With r²SCAN, we obtain for orthorhombic cadmium germanium diarsenide (CdGeAs₂) in Aem2, orthorhombic (+1.6% (100) biaxial strain) an atomic volume of 26.1 A^3/atom.

Calculations on monoclinic InGa₃N₂As₂ in Pm, monoclinic ([010] axis strained uniaxially by -0.5%) with PBE yield an atomic volume of 18.4 A^3/atom.